Simulation summary

We ran SCAN on ordered SnS1.5Te0.25Se0.25 (R3m, no. 160) and found that its mh* (harmonic average over directions) is 0.803 m₀.
When a Pb atom occupying a Ga lattice site (site 2 of 4) in ordered GaTe0.25Se0.5S0.25 (P3m1, no. 156) (on 1 of 16 sublattice sites) is calculated with DFT (LDA) (remark: doubtful: it includes the strain energy of another functional's geometry), the substitution energy is 1.5 eV.
When a Zr atom occupying a Hf lattice site (3-fold site) in Hf8C5 (R-3m, no. 166) (Zr doping level: 3.12%) is calculated with DFT-r2SCAN, the unit-cell parameter a is 6.547 angstrom, the c is 15.96 angstrom, the average distance from the dopant site to its 3 nearest neighbors is 2.293 angstrom and the change in average atomic volume is 0.183 %.
When a neutral Pd vacancy (next to 5 Al and 7 Pd) in Pd5Al3 (Pbam, no. 55) (32 atoms per supercell) is calculated with RPBE, the density of states within about 0.4 eV of the Fermi energy is 0.326 states/eV per atom.
We ran DFT (LDA) on Nb substituting for Sn in 4H-SnSe2 (P63mc) (under -3% of biaxial strain in the (0001) plane, 1 in 8) (remark: doubtful: the moment doesn't fit the electron count, so bands are partly filled on this k-mesh) and found that its total spin moment ms of the cell is 0.754 μ_B and its largest local magnetic moment (spin contribution) is 0.205 μ_B.
When a neutral K vacancy in ordered KTa0.5Nb0.5O3 (Pm, no. 6) (30-atom supercell, referenced to the pure elements) is calculated with DFT-PBEsol, the energy of formation is 4.5 eV.
When Zn3STe2 (Cm, no. 8) is calculated with DFT-PBE, the volume per atom is 26 Å3/atom.
When a (0001)-oriented hcp Mn surface (t_film = 12.0 Å) is calculated with DFT-PBE (remark: doubtful), the surface energy per unit area is 2.7 J/m².
When ordered InP0.75As0.25 (I2_12_12_1, no. 24) is calculated with r²SCAN+D3(BJ) (remark: doubtful: it includes the strain energy of another functional's geometry), the formation enthalpy is -0.3 eV atom⁻¹.
We ran DFT-PBE on neutral C in an interstitial position in TaSnS2 (P6_3/mmc, no. 194) (32 atoms per supercell) and found that its density of states within about 0.4 eV of the Fermi energy is 0.368 states/eV per atom.
We ran DFT-PBEsol on a neutral Ti-on-Ga antisite in Ti2GaC MAX phase (P63/mmc) (32-atom cell, from the pure elements) and found that its energy of formation is 1.6 eV.
We ran DFT-PBEsol on a (010)-oriented PtPdSi2 surface (Pmn2_1, no. 31) (t_film = 11.1 Å) and found that its surface energy per unit area is 1.8 J/m².
When a (100)-oriented CrNbO4 surface (I-4m2, no. 119) (t_film = 5.8 Å) is calculated with AM05, the vacuum work function is 4.4 eV.
We ran PET-OMAD-S (machine-learned potential) on a neutral Ni vacancy in NiSi2 (Fm-3m, no. 225) (24-atom supercell, Si-rich conditions) (remark: doubtful) and found that its energy of formation is 1.0 eV.
When a (100)-oriented AgCu2Al3O6 surface (C2/m, no. 12) (t_film = 19.4 Å) is calculated with DFT-PBEsol, the ⟨dNN⟩ is 1.860 angstrom, the extent of the slab's atomic coordinates along the surface normal is 18.87 angstrom and the minimum distance between any two atoms is 1.690 angstrom.
We ran DFT-PBE on a (001)-oriented Ca2Ag7 surface (Cmcm, no. 63) (t_film = 7.1 Å) and found that its computed band-gap energy is 0.0 eV.